Simulation summary

InAlN₂ (indium aluminum nitride) (P4/mmm, no. 123) by PBEsol => lowest optical phonon at the zone centre (negative if imaginary) -109.9 cm⁻¹
K3Mn2FeF9 (P63/mmc) by PBE+U => volume 15.8 Å³/atom
GeSi₂ (P3m1, no. 156), -3% [0001] uniaxial strain by PBE => energy relative to the unstrained cell 10.12 meV/atom, uniaxial stress, positive in tension -4.995 GPa
CoNi₃Si₈ (cobalt nickel silicide) (Pmmm, no. 47), (001) in-plane biaxial strain of +2% by GFN1-xTB (tight binding) (remark: without LO-TO splitting) => highest zone-center phonon frequency 326 cm-1
ZrNbTaHfO₈ (Cmm2, no. 35), +2% [100] uniaxial strain by PBE => calculated band gap 0.00 eV
MoWS₂Se₂ (P3m1, no. 156), -2% [112̄0] uniaxial strain by PBE+D3(BJ) => volume 18.3 Å³/atom
Sc₃BBi (Pm3̄m, no. 221) by PBEsol => density 5.932 g/cm³, mean distance to the nearest neighbour 2.507 Å, lattice constant a 4.630 Å, mean distance from the Bi site to its 12 nearest neighbours 3.274 Å
GeZrO₄ (P4̄m2, no. 115) by LAK (remark: doubtful: it includes the strain energy of another functional's geometry) => formation energy -2.58 eV/atom
MgZn₃O₄ (magnesium zinc oxide) (P3m1, no. 156), (112̄0) in-plane biaxial strain of -2.4% by PBEsol => strain normal to the (11-20) plane 2.812 %
In₄Se₃ (tetraindium triselenide) (Pnnm, no. 58), +3.6% biaxial strain parallel to (001), zero out-of-plane strain by PET-OMAD-S (machine-learned potential) => energy relative to the unstrained cell 13.32 meV/atom, mean in-plane stress, positive in tension 1.974 GPa
WMoAl10 (P312), at 8 GPa by r2SCAN => change in volume -5.127 %
SiP₂O₇ (silicon pyrophosphate) (P6₃/m, no. 176), (0001) in-plane biaxial strain of +3% by SevenNet-0 (machine-learned potential) => energy relative to the unstrained cell 8.852 meV/atom, mean in-plane stress, positive in tension 3.882 GPa
Sn2GeSe6 (C2/m), -1.2% biaxial strain in the (001) plane by PBE+D3(BJ) => energy relative to the unstrained cell 1.834 meV/atom, mean in-plane stress, positive in tension -0.992 GPa
Mn-Co compound MnCo (P4/mmm, no. 123), (110) in-plane biaxial strain of -2% by PBE => density of states at the Fermi level 1.024 states/eV per atom, mean Fermi velocity 3.858 10⁵ m/s, spin polarisation near the Fermi level 41.37 %, largest spin moment on one atom 0.994 μB
Fe₃Co₃Pb₂C₂ (iron cobalt lead carbide) (Pmmm, no. 47), (100) in-plane biaxial strain of +1.5% by SevenNet-0 (machine-learned potential) => energy relative to the unstrained cell 3.461 meV/atom, mean in-plane stress, positive in tension 3.010 GPa
Nb₄WSi (niobium tungsten silicide) (P4/mcc, no. 124), with the lattice vectors of Nb₄FeSi by PBE => density of states within about 0.4 eV of the Fermi level 0.957 states/eV per atom